Simulation summary

At the DFT (r2SCAN) level, Sc2Pd9Ag (space group P4/mmm) shows a formation enthalpy of -0.59 eV atom⁻¹.

According to DFT (r2SCAN), SrMg3Pt2 (space group C2/m) has an average Bader volume per Sr atom of 19.9 Å^3, an average Bader volume per Mg atom of 7.3 Å^3 and an average Bader volume per Pt atom of 43.9 Å^3.

According to DFT (r2SCAN), Ti2CoSi2 (space group C2/m) has a normalized volume derivative of the magnetic moment, (V/M)(dM/dV) of 4.33 and an inverse volume compressibility of 166 GPa.

According to DFT (r2SCAN), Sc2AgAu (space group P4/mmm) has a DOS at EF with SOC of 0.68 per eV per atom.

According to hybrid DFT (HSE06), CuAu-ordered In0.5Ga0.5P (space group P-4m2) has a theoretical band gap of 1.76 eV. When In0.5Ga0.5P (alloy, F-43m) is measured, the band gap is 1.92 eV (298 K, totally disordered alloy, near 1:1 Ga:In).

According to DFT (r2SCAN), Ca3YPd8 (space group R3m) (remark: metallic, and in good metals electrons carry most of the heat) has a Pugh ratio (K/G) of 2.78, a vl of 4.57 km/s, a transverse wave speed cT of 2.25 km/s, a Debye-averaged speed of sound of 2.53 km/s, a Debye temperature θD of 283 K and a κL,min of 0.71 W/m·K.

At the r2SCAN+U level, Sr4GaMoO8 (space group Cmmm) shows a theoretical lowest direct bandgap of 1.19 eV.

According to DFT (r2SCAN), Sc3Zr3CuTe2 (space group P-62m) has a Te 5s electron count per atom (filled states) of 1.7, a DOS-weighted average of E − EF over occupied Te 5s states of -12.77 eV, a Te 5p electron count per atom (filled states) of 4.5 and a DOS-weighted average of E − EF over occupied Te 5p states of -4.63 eV.